DFT results

1. SiCl2I* decomposition to SiClI* + Cl* on the Si termination of C49-TiSi2(021) in the a < c < b cell setting: r2SCAN+rVV10//rev-vdW-DF2 (remark: not checked against measurements; the surface itself rearranges; a bond is so stretched that an adsorbate may be little more than its pieces) ΔrE for separately adsorbed species -0.67 eV
2. 2,2,6,6-tetramethyl-3,5-heptanedione (enol) adsorbed on Mo(110), with half a layer of O in threefold hollows (2×1), coverage 0.55 per nm², reacted: split into C11H19O2 (on Mo) and H (on O), 1 O-H bond opened: rev-vdW-DF2 (remark: not checked against measurements; other products may be lower) adsorption energy with surface reaction, referenced to the gas-phase molecule (exothermic negative) -1.67 eV
3. cleavage of the Si–N bond of the silicon nitride cluster model Si(NHSiH3)2F-NHSiH3 by H3PO4 in aqueous solution, explicit solvation by 3 further H2O, 1 mol dm⁻³ etchant, by an associative mechanism: PBE0-D3(BJ)/SMD//B3LYP-D4 (remark: this method missed its lab check; ωB97M-V's Si-N barriers are far below those from measured etch rates) free energy of activation ΔG_act (25 °C, max. rise from reactants or any prior minimum) 40.4 kJ/mol, log10 of the pseudo-first-order Eyring rate constant per bond in s⁻¹ at 25 °C and 1 mol/L etchant 5.7
4. tetragonal TiAl [P4/mmm], H(i) defect, 1 bar H2 atmosphere, in the absence of compound formation: PBEsol on rescaled r2SCAN geometries (remark: not checked against measurements; run without spin, though r2SCAN would give the crystal moments) log10 of the hydrogen solubility (atoms per host atom) at 800 °C -2.3
5. attack of aqueous HF on Si(GeH3)2F–H (molecular model of SiGe) with Si–H bond rupture, explicit solvation by 3 further H2O, 1 mol dm⁻³ etchant, by an associative mechanism: PBE0-D3(BJ)/SMD//B3LYP-D4 (remark: this method missed its lab check; the change with temperature is unreliable) log10 of the pseudo-first-order Eyring rate constant per bond in s⁻¹ at 80 °C and 1 mol/L etchant 2.9
6. rutile TiO2, (111) film strained 50% of the way to the lattice of WO2, space group C2/c, the ideal rutile cell's axes a ≤ b: PBEsol (remark: the same calculation in r2SCAN+rVV10 missed its lab check; r2SCAN+rVV10 missed a lab check of how strain shifts anatase's soft mode; undoped rutile TiO2 comes out much too soft) frequency of the soft mode polarized along a 106 cm-1, soft-mode wavenumber along b 106 cm-1, soft-mode frequency along the c axis 59 cm-1, a-axis soft-mode contribution normalized to the a-axis ionic dielectric constant 0.21, soft-mode fraction of the ionic dielectric tensor component ε_ion,bb 0.21, soft-mode share of the c-axis lattice permittivity 0.14
7. amorphous In-Ga-Zn oxide (In:Ga:Zn = 10:1:1), O atom (bonded to 4 In at 2.12 to 2.38 Å), defect-free, quenched sample 1: HSE06 on r2SCAN geometries (remark: such values missed their lab check; a learned potential made the glass) oxygen-17 quadrupolar coupling C_Q 3.78 MHz
8. B_Al + O_N complex at the (10-10)-plane 180° domain wall in wurtzite AlN, IDB*, zigzag orientation, q = +1, defect components at r1 = (0.333, 0.667, 0) and r2 = (-0.333, 0.333, 0) (non-polar parent cell), wall cross-section 93 Å² per defect: r2SCAN+rVV10 d_min(B) at the lowest-energy domain-wall site 1.52 Å, net atomic charge of B from Bader analysis, most stable site at the DW 2.26 e, d_min(O) at the lowest-energy domain-wall site 1.82 Å, net atomic charge of O from Bader analysis, most stable site at the DW -1.75 e, distance from B to its nearest bonded neighbour in the preferred domain 1.53 Å, Bader atomic charge of B in the domain where it is most stable 2.25 e
9. SiH4 on AlN(0001) with the top Al atoms 75% OH- and 25% H2O-covered, not dissociated, surface concentration 1.00E14 cm-2: HSE06-D3//r2SCAN+rVV10 (remark: not checked against measurements; the slab has an unscreened polarization field; the surface is metastable, as it has a lower form) Ead (negative values indicate attraction to the surface) -0.26 eV
10. reaction Ir(EtCp)(cod)* → Ir(cyclo[CCH2CH2CHCHCH2CH2CH])(EtCp)* + H* on Ir(111) precovered with 7.4 O per nm², 1.61 nm² cell, cod: 1,5-cyclooctadiene: harmonic transition-state theory on rev-vdW-DF2 (remark: this method missed its lab check on clean surfaces' barriers; includes a transfer of charge that depends on the cell, and is probably overstated; may be too fast, as any rise to the separated fragments isn't counted) log10 of the rate constant of the forward reaction in s⁻¹ at 200 °C 2.2, log10 of the rate constant of the forward reaction in s⁻¹ at 300 °C 4.1, log10 of the rate constant of the forward reaction in s⁻¹ at 400 °C 5.4
11. cubic TaC [Fm-3m], aluminum atoms randomly occupying tantalum lattice sites, Ta-site fraction 6%, overall site fraction 2.9/100, no phonons, direction-averaged: r2SCAN + Kubo-Greenwood on PBEsol geometries (remark: not checked against measurements; over 15% unsure, as the sampled cells differ) residual resistivity ρ0 12.0 uOhm cm, ρ_res/c (c = defect concentration) 4.2 μΩ cm per % of sites
12. gaseous TiI2⁻, quartet, anion of: titanium diiodide: PBE0-D3(BJ)//ωB97X-D3(BJ) (remark: a ground state's spin is unsure) doublet–quartet electronic energy gap (ED − EQ) 0.39 eV